Calculated properties

crystal & system & functional & remark & association energy (S_O^{0} + Si_Hf^{0} -> (S_O-Si_Hf)^{0}, positive if bound) [eV] \\
\hline
baddeleyite-type HfO2 & substitutional S on the O site adjacent to substitutional Si on the Hf site (S_O–Si_Hf) & r2SCAN & a level of S_O–Si_Hf may be missing & 1.98 \\